ωB97M-V//ωB97X-D3(BJ) gives the reactant complex of the gas-phase reaction MoCp2 + Si(OH)(OSiH3)3 → MoH(OSi(OSiH3)3)Cp2 (triplet; second reactant: a molecular model of a lone silanol; surface modeled: silica) (remark: not checked against measurements) an enthalpy at 298 K relative to the separated reactants of -42.8 kJ/mol.
PBE0-D3(BJ)//ωB97X-D3(BJ) predicts that the product complex of the gas-phase ligand exchange Ga(CH3)3 + Al(N(CH3)2)3 → Ga(N(CH3)2)(CH3)2 + Al(N(CH3)2)2(CH3) (spin singlet) (remark: not checked against measurements) has an enthalpy at 298 K relative to the separated reactants of -194.0 kJ/mol.
PBE0-D3(BJ)//ωB97X-D3(BJ) predicts that an intermediate formed when Rh(CH3)3F3 undergoes gas-phase ligand exchange with Al(CH3)3 to yield Rh(CH3)4F2 and Al(CH3)2F (doublet, whose only reacting bonds are the old Al-C and the new Al-F, off the path) (remark: not checked against measurements; a species has a lower, rearranged form) has an enthalpy at 298 K relative to the separated reactants of -258.2 kJ/mol.
r²SCAN-D4//ωB97X-D3(BJ) gives the reactant complex of the gas-phase ligand exchange MoH2(EtCp)2 + AlCl3 → MoH(EtCp)2Cl + AlHCl2 (singlet) (remark: not checked against measurements) an enthalpy at 298 K relative to the separated reactants of -139.7 kJ/mol.
r²SCAN-D4//ωB97X-D3(BJ) predicts that the reactant complex of the gas-phase oxidative addition CuCp + SiH2Cl2 → CuH(SiHCl2)Cp (singlet) (remark: not checked against measurements) has an enthalpy at 298 K relative to the separated reactants of -102.6 kJ/mol.
PBE0-D3(BJ)//ωB97X-D3(BJ) predicts that an intermediate of the gas-phase ligand exchange RuF5 + SiH2I2 → RuF4I + SiH2FI (quartet, whose only reacting bonds are the old Ru-F and the new Si-F) (remark: not checked against measurements) has an enthalpy at 298 K relative to the separated reactants of -62.5 kJ/mol.
r²SCAN-D4//ωB97X-D3(BJ) predicts that the product complex of the gas-phase ligand exchange Ir(EtCp)(CO)2 + Al(CH3)3 → Ir(CH3)(CO)2 + Al(EtCp)(CH3)2 (spin singlet) (remark: not checked against measurements) has an enthalpy at 298 K relative to the separated reactants of -21.8 kJ/mol.
PBE0-D3(BJ)//ωB97X-D3(BJ) gives the reactant complex of the gas-phase insertion TaH3Cp2 + SiH2 → TaH2(SiH3)Cp2 (spin singlet) (remark: not checked against measurements) an enthalpy at 298 K relative to the separated reactants of -128.0 kJ/mol.
PBE0-D3(BJ)//ωB97X-D3(BJ) gives the pre-reactive complex in the gas-phase insertion reaction of MoI4 with SiH2 to give Mo(SiH2I)I3 (on the triplet surface) (remark: not checked against measurements) an enthalpy at 298 K relative to the separated reactants of -128.5 kJ/mol.
r²SCAN-D4//ωB97X-D3(BJ) gives the product complex of the gas-phase silylation Ni(Me-amd)2 + Si2H6 → Ni(Me-amd)(SiH3) + SiH3N(C(CH3)(NCH3))(CH3) (singlet; Me-amd: N,N'-dimethylacetamidinate) (remark: not checked against measurements) an enthalpy at 298 K relative to the separated reactants of -95.5 kJ/mol.
ωB97M-V//ωB97X-D3(BJ) gives the initial complex of HfH3(CH3O) with AlH3 on the gas-phase ligand-exchange pathway to HfH4 + AlH2(CH3O) (spin singlet) (remark: not checked against measurements) an enthalpy at 298 K relative to the separated reactants of -163.1 kJ/mol.
r²SCAN-D4//ωB97X-D3(BJ) predicts that the pre-reactive complex in the gas-phase insertion reaction of TaCl5 with GeH2 to give Ta(GeH2Cl)Cl4 (spin singlet) (remark: not checked against measurements) has an enthalpy at 298 K relative to the separated reactants of -111.7 kJ/mol.